Computed values

With HSE06, we obtain for monoclinic CuSc4Te (P21/m, #11) (remark: doubtful: it includes the strain energy of another functional's geometry) a formation enthalpy of -0.5 eV per atom. With AM05, we obtain for Rb2K4SbBi (P-6m2) (remark: doubtful: it includes the strain energy of another functional's geometry) a formation enthalpy of -0.3 eV per atom. Calculations on tetragonal Ga4PdSc5 (P4/mmm, #123) with PET-OMAD-S (machine-learned potential) yield a formation enthalpy of -0.7 eV per atom. With r2SCAN, we obtain for monoclinic Mo2Ba4S5O3 (C2/m, #12) a formation enthalpy of -2.0 eV per atom. With PET-OMat-S (machine-learned potential), we obtain for tetragonal W2Nb5 (I4/mmm, #139) a formation enthalpy of 0.0 eV per atom. Calculations on monoclinic MoZrTi2Se7Te (Pm, #6) with r2SCAN-L (remark: doubtful: it includes the strain energy of another functional's geometry) yield a formation enthalpy of -1.0 eV per atom. Calculations on TiBi2 (I4/mcm) with optB86b-vdW (remark: doubtful: it includes the strain energy of another functional's geometry) yield a formation enthalpy of -0.2 eV per atom. Calculations on an isolated sheet of monoclinic SnV2HfS8 (Pm, #6) (1L nanosheet) with r2SCAN+D3(BJ) yield a formation enthalpy of -1.0 eV per atom. With HSE06, we obtain for Mg2Cd2TeSe3 (C2) a formation enthalpy of -1.0 eV per atom. Calculations on hexagonal InAu2Sr (P63/mmc, #194) with HSE06 (remark: doubtful: it includes the strain energy of another functional's geometry) yield a formation enthalpy of -0.6 eV per atom. With PBEsol+D3(BJ), we obtain for orthorhombic Li3K2CsSe3O12 (Imm2, #44) (remark: doubtful: it includes the strain energy of another functional's geometry) a formation enthalpy of -1.5 eV per atom. Calculations on monoclinic In3Sc2YTe6 (C2/m, #12) with LDA yield a formation enthalpy of -0.9 eV per atom. With PBEsol+D3, we obtain for triclinic HgCdMg3SeTe4 (P1, #1) a formation enthalpy of -0.6 eV per atom. With PET-MAD-S 1.6 (machine-learned potential), we obtain for ScAl2In3N6 (P31m) a formation enthalpy of -0.9 eV per atom. With WC, we obtain for orthorhombic Sr3SSe2 (Immm, #71) a formation enthalpy of -2.3 eV per atom. Calculations on Y2AgSe (Cmcm) with HSE06 (remark: doubtful: it includes the strain energy of another functional's geometry) yield a formation enthalpy of -1.2 eV per atom.